Simulation summary

When a sheet of GeSe (biaxially strained in plane by +1.5%) is calculated with PBEsol, the mean nearest-neighbour (NN) spacing is 2.501 angstrom, the geometric thickness (center to center of the outermost atoms) is 2.616 angstrom, the min. Ge–1NN distance is 2.501 angstrom and the longest Ge bond length in the first coordination shell is 2.677 angstrom. We ran PBE on a sheet of Mo2TaZrSe8 and found that its mean nearest-neighbour (NN) spacing is 2.579 angstrom, its geometric thickness (center to center of the outermost atoms) is 3.419 angstrom, its cell length a is 6.904 angstrom, its b-axis length is 12.02 angstrom and its ⟨d_NN⟩ (Zr site, 6-fold coordination) is 2.671 angstrom. We ran PBE+D3(BJ) on BiSbS3 [Cm] (constrained to the BiSbSe3 lattice) and found that its mean nearest-neighbour (NN) spacing is 2.567 angstrom and its average S-site bond length (first coordination sphere) is 2.733 angstrom. We ran PBEsol on GeTeO4 [Cmmm] (constrained to the SnTeO4 lattice) and found that its mean nearest-neighbour (NN) spacing is 2.047 angstrom and its ⟨d_NN⟩ (Ge site, 6-fold coordination) is 2.031 angstrom.